According to ωB97M-V with measured sublimation enthalpies, the reaction Ir(MeCp)(chd)(g) + 3/4 HCHO(g) → Ir(s) + cyclo[C(CH2)CHCHCHCH](g) + C6H6(g) + 3/4 CH4(g) + 3/4 H2O(g) (chd: 1,3-cyclohexadiene) (remark: this method missed its lab check) has a 298 K reaction enthalpy of -0.76 eV.
According to r²SCAN-D4//PBE0-D3(BJ), the gas-phase reaction Ni(iPrCp)2 → Ni(iPrCp) + iPrCp (remark: not checked against measurements) has a bond-breaking enthalpy at 298 K of 374.1 kJ/mol.
According to ωB97M-V//ωB97X-D3(BJ), gaseous Y(SH) (name: (sulfanyl)yttrium) (remark: not checked against measurements) has an IP_vert of 6.41 eV, an adiabatic ionisation potential (AIP) of 6.39 eV, an EA_vert of 0.39 eV, an adiabatic electron affinity E_ea of 0.48 eV and an E(neutral) − E(anion) at the anion's equilibrium geometry of 0.50 eV.
At the rev-vdW-DF2 level, the elementary step NH₃* + I* → NH₂* + HI* on Al/Ni-terminated NiAl(110) (remark: not checked against measurements) shows a reaction energy E_rxn, non-interacting separate adsorbates of 1.67 eV.
According to HISS, a Ga dangling bond (backed by three N) with added F near the interface of Al2O3 on Al0.25Ga0.75N(0001) (0.8 Å into the Al0.25Ga0.75N from interface 1, the Ga face, (0001), of Al0.25Ga0.75N against Al2O3) (remark: one site in one model; shallow levels aren't counted; a lower structure may be missing; the passivant also bonds to other atoms) has a stable charge state q for E_F anywhere in the Al₀.₂₅Ga₀.₇₅N band gap of 0.00 e.
According to r²SCAN (VASP), S on C's site at the triple Shockley stacking fault (5,3) on (0001) in SiC (P63mc) (4H polytype, Zhdanov numbers counted towards the Si face, charge 0, relative to its hexagonal site in the bulk) (remark: not checked against measurements; the charge may not stay on the guest; a lower structure may be missing) has an E_seg (cubic stacking, 0.9 Å from the fault midplane toward the cation face) of -0.403 eV, an E_site (cubic stacking, 1.6 Å from the fault midplane toward the anion face) of -0.726 eV, a site energy at 3.5 Å from the fault center toward the cation face (hexagonal stacking) of -0.330 eV, an E_site (cubic stacking, 4.1 Å from the fault midplane toward the anion face) of -0.818 eV and an E_seg (cubic stacking, 13.5 Å from the fault midplane toward the cation face) of 0.069 eV.
According to DFT-PBEsol, Si at the coincidence interface of Cu(111) with C-terminated 3C-SiC(-1-1-1) (one solute atom per 0.72 nm², matched at 13:9 surface cells, rotated by 13.9°, SiC strained by -1.4% and -1.4%) (remark: not checked against measurements; an idealized interface, with no sites tried inside the SiC) has an E_seg at the most favorable segregation site, relative to a substitutional site in bulk Cu (negative if bound) of -0.55 eV.
According to ωB97M-V//ωB97X-D3(BJ), the gas-phase dissociation GaMe2(iBu)⁺ → GaMe2⁺ + iBu (remark: not checked against measurements) has a dissociation energy at 0 K of 0.96 eV.